[hybrid DFT (HSE06)] PtGe2 [Fm-3m]: lowest optical phonon at the zone centre (negative if imaginary) = 166.9 cm⁻¹